Crystal & Symmetry & Theory & Magnetic moment per atom [μB/atom] \\
\hline
Co3CdN & Pm-3m & PBEsol+SOC & 0.62 \\